DFT results

Crystal  Functional  Remark  Result
P21/c La2SiO5(100) on Pnma YF3(101)  r2SCAN+rVV10 with HSE06 band edges  -  valence band offset (film relative to the substrate) 3.42 eV; conduction band offset (film relative to the substrate) -0.65 eV
C2/m As2Te3(100) on Pm-3m KMgF3(100)  r2SCAN+rVV10 with HSE06 band edges  -  valence band offset (film relative to the substrate) 4.31 eV; conduction band offset (film relative to the substrate) -4.82 eV
tetragonal CdGeAs₂(110)/tetragonal AgAlSe₂(110) heterojunction  HSE06  not checked against measurements  valence band offset (film relative to the substrate) 1.02 eV; conduction band offset (film relative to the substrate) -0.83 eV
cubic PbSe(111)/trigonal La₂O₃(0001) heterojunction  r2SCAN+rVV10 with HSE06 band edges  -  valence band offset (film relative to the substrate) 2.56 eV
cubic Mg₂Si(110)/chalcopyrite AgInTe₂(110) heterojunction  r2SCAN+rVV10 with HSE06 band edges  -  valence band offset (film relative to the substrate) 0.42 eV; conduction band offset (film relative to the substrate) 0.16 eV
cubic SiC₂N₄(110)/cubic Ag₂O(110) heterojunction  r2SCAN+rVV10 with HSE06 band edges  -  valence band offset (film relative to the substrate) -0.77 eV; conduction band offset (film relative to the substrate) 3.76 eV
cubic GaP(110)/tetragonal Ga₂AsP(112) [zincblende (110)] heterojunction, lattice match 2  HSE06  not checked against measurements  valence band offset (film relative to the substrate) -0.37 eV; conduction band offset (film relative to the substrate) 0.09 eV
hexagonal CdSe(0001)A/rhombohedral TlSbTe₂(0001) heterojunction  r2SCAN+rVV10 with HSE06 band edges  -  valence band offset (film relative to the substrate) -1.30 eV
tetragonal Ga₂AsP(100) [zincblende (110)]/tetragonal CuGaSe₂(110) heterojunction  HSE06  not checked against measurements  valence band offset (film relative to the substrate) 0.11 eV; conduction band offset (film relative to the substrate) 0.50 eV
chalcopyrite-type ZnSnSb₂(101)/tetragonal CdSnAs₂(101) heterojunction, lattice match 2  r2SCAN+rVV10 with dielectric-dependent hybrid r2SCAN band edges  not checked against measurements  valence band offset (film relative to the substrate) 0.56 eV; conduction band offset (film relative to the substrate) 0.69 eV
chalcopyrite-type ZnSnSb₂(100)/zinc-blende AgI(100) heterojunction, lattice match 2  HSE06  not checked against measurements  valence band offset (film relative to the substrate) 1.67 eV; conduction band offset (film relative to the substrate) -0.24 eV
monoclinic Nb₂O₅(100)/tetragonal Bi₂O₂Te(112) heterojunction  r2SCAN+rVV10 with HSE06 band edges  -  valence band offset (film relative to the substrate) -3.60 eV
cubic AlAs(110)/hexagonal K₃P(101̄0) heterojunction  r2SCAN+rVV10 with HSE06 band edges  -  valence band offset (film relative to the substrate) -0.81 eV; conduction band offset (film relative to the substrate) 0.30 eV
NaCl-type LiI(100)/hexagonal Al₅C₃N(0001) heterojunction  r2SCAN+rVV10 with HSE06 band edges  -  valence band offset (film relative to the substrate) -1.00 eV; conduction band offset (film relative to the substrate) 1.66 eV
F-43m BeTe(110) on I-42d AgInS2(110)  r2SCAN+rVV10 with HSE06 band edges  not checked against measurements  valence band offset (film relative to the substrate) 0.80 eV; conduction band offset (film relative to the substrate) 1.73 eV
trigonal CdAs₂O₆(101̄0)/cubic Tl₂PtCl₆(100) heterojunction  r2SCAN+rVV10 with HSE06 band edges  -  valence band offset (film relative to the substrate) -3.70 eV; conduction band offset (film relative to the substrate) -2.04 eV